Calculated properties

We ran r2SCAN+rVV10 on Na2Pu2TiSe6 (space group C2/m, monoclinic) and found that its plasma frequency is 0.29 eV, its rms Fermi velocity is 1.74 ×10⁵ m/s, its lowest plasma frequency is 0.10 eV, its highest plasma frequency is 0.39 eV, its resistivity times mean free path along best axis is 738 ×10⁻¹⁶ Ω m² and its spin polarisation of current is 100 %.
When orthorhombic GeS (space group Pnma, orthorhombic) is calculated with r2SCAN+rVV10, the elastic constant (C11) is 48.9 GPa, the elastic constant (C12) is 15.8 GPa, the elastic constant (C13) is 7.4 GPa, the elastic constant (C22) is 102 GPa, the elastic constant (C23) is 38.9 GPa and the elastic constant (C33) is 42.7 GPa.
We ran r2SCAN on Ca2Y2Pt3 (space group R-3m) and found that its colour CIELAB (L*) is 78, its colour CIELAB (a*) is -6, its colour CIELAB (b*) is 3 and its colour CIELAB (C*) is 7.
When La2Pd4InGe3 (space group P-4m2, tetragonal) is calculated with r2SCAN, the width of hyperbolic range is 0.00 eV and the mean interband ε2 from 800 to 2500 nm is 29.